Simulation summary

Crystal	Space group	System	Theory	Remark	Result
amorphous In-Ga oxide (In:Ga = 3:1)	-	In atom (bonded to 5 O; 2.90 Å from the defect) at interstitial H (charge +1; as a hydroxyl; nearest metals In at 2.5 Å, In at 2.7 Å, In at 2.7 Å, In at 2.9 Å and In at 3.0 Å)	LAK on r2SCAN geometries	such values missed their lab check, which had only other elements; a learned potential made the glass; includes a lasting rearrangement of the glass	quadrupole coupling C_Q of ¹¹⁵In 243 MHz
cubic PtAl	P213	hop of a host Al atom into an adjacent Al vacancy, jump vector (-0.19, 0.31, 0.5) in fractional coordinates, jump length 3.02 Å	r2SCAN + a wind-force scattering model	this method missed its lab check; its sign is often wrong in transition metals	electron-wind coefficient K, the wind's effective charge times the resistivity (negative if pushed along the electron flow) (current along the jump) -32 μΩ cm
Sm-doped tetragonal (P42/nmc) HfO2 with Sm on 6.25% of cation sites and compensating vacancies on 1.56% of O sites	-	stress-free, Hf30Sm2O63 SQS supercell, one configuration	r2SCAN+rVV10	not checked against measurements; the tetragonal cell is distorted, and is tetragonal only on average	Hill bulk modulus 186 GPa; Hill shear modulus 59 GPa
reactant complex of the gas-phase reaction Si(CH3)3(NHSi(CH3)3) + Si(NH2)4 → Si(CH3)3(NHSi(NH2)3) + Si(CH3)3(NH2)	-	singlet; second reactant: a molecular model of an amino group; surface modeled: silicon nitride	PBE0-D3(BJ)//ωB97X-D3(BJ)	not checked against measurements	enthalpy at 298 K relative to the separated reactants -30.8 kJ/mol
Y–Sc co-doped polar o-phase ZrO2 (Pca2_1) with Y on 6.25% and Sc on 6.25% of cation sites, compensated by vacancies on 3.12% of O sites	-	stress-free, Zr28Y2Sc2O62 SQS supercell, one configuration	HSE06	not checked against measurements; a more distorted form of the stress-free polar phase is lower	lattice constant a 5.261 Å; lattice constant b 5.072 Å; lattice constant c 5.119 Å
cubic In2O3 (Ia-3) doped with 1.9×10²¹ cm⁻³ W (6.25% of the In sites)	-	periodic neutral impurity centers of point group 2, first coordination shell of 6 O, pristine r2SCAN lattice vectors, non-SOC calculation	r2SCAN	not checked against measurements; another form is close in energy, and other methods may prefer it	share of the conduction band edge on W 1.6 %; spin splitting of the conduction band edge (minority minus majority) 0.046 eV
the gas-phase reaction Al(NEtMe)3 + NH3 → Al(NH2)(NEtMe)2 + HNEtMe	-	-	r2SCAN-D4//PBE0-D3(BJ)	not checked against measurements	reaction enthalpy at 298 K -6.2 kJ/mol
gaseous CoCp(NH3)	-	name: ammine(cyclopentadienyl)cobalt	binary-encounter-Bethe (BEB) theory on Hartree-Fock orbitals with an ωB97M-V threshold	not checked against measurements; Hartree-Fock's electronic state may differ from DFT's	electron-impact ionization rate coefficient (Maxwellian electrons, kT = 2 eV) 2e-15 m³/s; electron-impact ionization rate coefficient (Maxwellian electrons, kT = 3 eV) 8.5e-15 m³/s; electron-impact ionization rate coefficient (Maxwellian electrons, kT = 5 eV) 3.4e-14 m³/s; electron-impact ionization rate coefficient (Maxwellian electrons, kT = 10 eV) 1.3e-13 m³/s
gas-phase reaction RuF3 + NH3 → RuF2(NH2) + HF	-	-	PBE0-D3(BJ)	-	magnitude of the transition state's imaginary frequency 415 cm-1; N-H distance in the transition state (breaking bond) 1.337 Å; Ru-F distance in the transition state (breaking bond) 2.332 Å; F-H distance in the transition state (forming bond) 1.098 Å; Ru-N distance in the transition state (forming bond) 2.017 Å
wurtzite AlN with Si on 6.25% of the cation sites and compensating vacancies on 2.08% of the cation sites	-	(0001) film at -1% biaxial strain, one quasi-random Al44Si3N48 cell	PBEsol	the same calculation in r2SCAN+rVV10 missed its lab check	optical permittivity perpendicular to c 4.53; optical permittivity along c 4.78
wurtzite ZnO	P63mc	Mg on Zn's site next to a vacancy of Zn, charge +1, spin 3/2, about Cs symmetry, nucleus: Zn with 4 O at 1.94 to 2.00 Å, 2.0 Å from the atom with the most spin, mean of 2 alike, the higher in isotropic coupling's size of 2 such	PBEsol on HSE06 geometries	-	quadrupole coupling eQVzz/h of ⁶⁷Zn 10.7 MHz; net spin on the atom (in its Voronoi cell) 0.018 electrons
low-density amorphous InGaZnO4 (4.75 g/cm³)	-	O atom (of a hydroxyl; neighbours In at 2.06 Å (which has 4 O), In at 2.30 Å (5 O); H at 0.968 Å; 0.97 Å from the defect) at interstitial H (charge +1; as a hydroxyl; nearest metals In at 2.6 Å, In at 2.6 Å, Zn at 3.7 Å, Zn at 3.7 Å and Zn at 3.8 Å)	LAK on r2SCAN geometries	such values missed their lab check; a learned potential made the glass	quadrupole coupling C_Q of ¹⁷O 7.48 MHz; field-gradient asymmetry η 0.78